| crystal | symmetry | system | theory | remark | result |
|---|---|---|---|---|---|
| α-cristobalite SiO2(101) (4.9 single silanols per nm²) with adsorbed PF5 | - | coverage 0.61 per nm², intact | r2SCAN+rVV10 | at best metastable, as a reacted form is lower in r2SCAN+rVV10 | net Bader charge on the adsorbate -0.11 e; vacuum level shift on adsorption 0.47 eV |
| monoclinic (P21/c) Hf0.5Zr0.5O2 with In on 3.12% of the cation sites and Ta on 3.12% of the cation sites | - | stress-free, one quasi-random Hf15Zr15InTaO64 cell | LDA | not checked against measurements | shortest edge of the pseudocubic cell 5.064 Å; middle edge of the pseudocubic cell 5.158 Å; longest edge of the pseudocubic cell 5.226 Å |
| dissociation of H from adsorbed SiHOC(CH3)(CHC(CH3)(O)), leaving SiOC(CH3)(CHC(CH3)(O))* with H* also adsorbed, at Cu(111) | - | - | harmonic transition-state theory on RPBE//rev-vdW-DF2 | - | log10 of the forward rate constant in s⁻¹ (200 °C) 7.9; log10 of the forward rate constant in s⁻¹ (300 °C) 8.8; log10 of the forward rate constant in s⁻¹ (400 °C) 9.5; log10 of the backward rate constant in s⁻¹ (300 °C, per site at unit coverages) 8.3 |
| gaseous tetraethylgermane (GeEt4) | - | C atom (bonded to 3 H and C; one of 4 alike), isolated molecule | r2SCAN ΔSCF on r2SCAN+rVV10 geometries | - | core-level C 1s binding energy (from the vacuum level, calibrated to one measured line) 290.36 eV; core-level C 1s binding-energy shift (relative to C bonded to 4 H in gaseous CH4) -0.48 eV; initial-state part of the C 1s shift (relative to C bonded to 4 H in gaseous CH4) 0.28 eV; final-state (screening) part of the C 1s shift (relative to C bonded to 4 H in gaseous CH4) -0.76 eV |
| prereactive complex for MoO2Br2(g) + SiF(OSiH3)3(g) → MoO(OSi(OSiH3)3)Br2F(g) | - | singlet; second reactant: a molecular model of a fluoride; surface modeled: silica | ωB97M-V//ωB97X-D3(BJ) | not checked against measurements | enthalpy at 298 K relative to the separated reactants -30.3 kJ/mol |
| cubic ruthenium aluminide (RuAl) | Pm-3m, No. 221 | copper atoms randomly occupying ruthenium lattice sites, 2.8 per 100 lattice sites, or 6% of the Ru sites | LDA on PBEsol geometries | - | density of states at the Fermi level 0.74 states/(eV atom) |
| silicon (Si) | - | pair made of zinc at a substitutional site and a fluorine interstitial, charge 0, spin 1/2, about Cs symmetry, nucleus: Si with 4 Si at 2.36 Å, 3.7 Å from the atom with the most spin, mean of 2 alike | r2SCAN on HSE06 geometries | - | net spin on the atom (in its Voronoi cell) 0.026 electrons |
| intermediate 2 of the aqueous SiH(GeH3)(OH)-GeH3 + HF reaction (Si-Ge bond breaking, cluster model of SiGe) | - | 3 further explicit waters, etchant at 1 mol/L, associative path; at this point: with the bond broken and a new group on the center | ωB97M-V/SMD//B3LYP-D4 | - | intrinsic atomic orbital charge on the central Si 1.30 e; intrinsic atomic orbital charge on the leaving Ge -0.31 e; Si-F Wiberg bond order (new bond) 0.58 |
| beta-gallium oxide | C2/m, No. 12 | nitrogen substitutional on oxygen, charge +1, on the O site with 3 Ga at 1.84 to 1.94 Å, atom: Ga with 3 O at 1.83 to 1.87 Å and 1 N at 1.96 Å, 2.0 Å from the defect | r2SCAN ΔSCF | such values missed their lab check, which had only other elements | core-level Ga 2p binding-energy shift (relative to the same site in the perfect crystal) 0.40 eV; core-level Ga 2p binding-energy shift (relative to the mean over Ga's sites in the perfect crystal) 0.45 eV; initial-state part of the Ga 2p shift (relative to the same site in the perfect crystal) 0.54 eV; final-state (screening) part of the Ga 2p shift (relative to the same site in the perfect crystal) -0.14 eV |
| bare (0001) surface of α-Al2O3 | - | C atom (bonded to 3 H and Si; C-Si 1.85 Å; one of 2 alike) of intact adsorbed SiMe3(OMe), coverage 0.73 per nm² | r2SCAN on r2SCAN+rVV10 geometries | at best metastable, as a reacted form is lower | Bader charge of C (ground state) -0.82 e; Bader charge of C (with the core hole, counting its charge) -1.44 e; adsorbate's gain of Bader electrons with the core hole (which overstates the charge transfer) 0.07 |
| a free-standing (111) film of 5 cation layers cut from polar orthorhombic (Pca21) ZrO2 | - | polar axis c, with 3 NH3 taken up on each face per 46 Å² cell | r2SCAN+rVV10 | not checked against measurements | spacing between cation layers 1 and 2 (counted from the polarization's positive face) 2.889 Å; spacing between cation layers 2 and 3 (counted from the polarization's positive face) 2.996 Å; spacing between cation layers 3 and 4 (counted from the polarization's positive face) 2.983 Å; spacing between cation layers 4 and 5 (counted from the polarization's positive face) 2.963 Å |
| hexagonal tantalum disilicide (TaSi2) | P6222, No. 180 | random vacancies on the Ta sublattice, 12.2 per 100 lattice sites, or 37% of the Ta sites | PBEsol | - | root-mean-square displacement of the atoms from their lattice sites 0.23 Å; largest principal strain against the perfect crystal at equal volume (in any cell, uncertain by up to 2 points) 1.8 % |